First-principles data

crystal, symmetry, method, remark, formation energy from the elements [eV per atom]
Ti3VC2Sn2, "P3m1, trigonal", PET-OMAD-S (machine-learned potential), -, -0.7
intermetallic Ta2Ag, "P4/nmm, tetragonal", PBEsol, -, 0.1
GaSBr, "C2/m, monoclinic", PET-OMat-S+D3(BJ) (machine-learned potential), -, -0.9
intermetallic Mg2NiPd, "Fm-3m, cubic", PBEsol, -, -0.4
CsCuGe2 (cesium copper germanide), "P42/mmc, tetragonal", HSE06, -, 0.4
intermetallic Ti3NbRu4, "Pmmm, orthorhombic", LDA, -, -0.6
Cs2LiAlF6, P-3m1, r2SCAN+D3(BJ), -, -3.5
intermetallic Hf2RuNi, "P4/mmm, tetragonal", RPA@r2SCAN, doubtful: it includes the strain energy of another functional's geometry, -0.6
NbAu2, Cmcm, LDA, doubtful: it includes the strain energy of another functional's geometry, -0.1
RuNiCuGa, F-43m, optB88-vdW, -, 0.0
Pb4STe3, "R-3m, rhombohedral", PET-OMAD-S (machine-learned potential), -, -0.4
CuNbO3 (copper niobium oxide), "C2/m, monoclinic", MACE-MPA-0 (machine-learned potential), -, -2.0
Nb4B2SnS, P-6m2, SOGGA, -, -0.8
Sc2ZnGeO6, "R3, rhombohedral", optB86b-vdW, -, -2.7
intermetallic Zr2AgCu, "P4mm, tetragonal", LDA, -, -0.1
Mg2BeHgZn2S6, "C2, monoclinic", r2SCAN, -, -1.1